## In3Sn2GeTe6 in C2/m
r2SCAN+rVV10 results
mean atomic volume: 29.7 A^3/atom

## Pu₂UCeN₄ in P2/m, monoclinic
r2SCAN results
mean atomic volume: 15.3 A^3/atom

## MnV₂ in Cmcm, orthorhombic
r2SCAN results
mean atomic volume: 12.6 A^3/atom

## LaMgPdSn2 in I-4m2
r2SCAN results
mean atomic volume: 24.1 A^3/atom

## Y2Mg3Au2 in C2/m
r2SCAN results
mean atomic volume: 22.7 A^3/atom

## VNb₂ in I4/mmm, tetragonal
r2SCAN results
mean atomic volume: 16.7 A^3/atom

## Cu₆Ca₂As₅ in I4/mmm, tetragonal
r2SCAN results
mean atomic volume: 17.1 A^3/atom

## Al₄Au₂Hf₃ in C2/m, monoclinic
r2SCAN results
mean atomic volume: 17.8 A^3/atom